| Crystal | Symmetry | Case | Functional | Remark | Result |
|---|---|---|---|---|---|
| cubic antiperovskite Na3OCl | - | neutral missing sodium atom, 35-atom host supercell | LDA | - | total spin moment m_s of the cell 1 μ_B; max. atomic spin moment m_s 0.240 μ_B |
| Y2BiO2 | I4/mmm, No. 139 | nitrogen-on-oxygen substitution, -0.75% biaxial strain in the (001) plane (indexed on the ordered cell), 1 in 10 | PBEsol | - | substitutional energy 4.1 eV |
| RuPt4 | - | slab cut parallel to the (001) plane, ≈14-Å-thick layer, film plane {110} in the underlying cubic frame, outermost Pt exchanged for Pd | PBEsol | - | electron work function 4.6 eV |
| NaMnSb | P4/nmm, No. 129 | (100) surface plane, 10.8 Å slab | MACE-MPA-0 (machine-learned potential) | not the ground state | surface energy σ 0.6 J m-2 |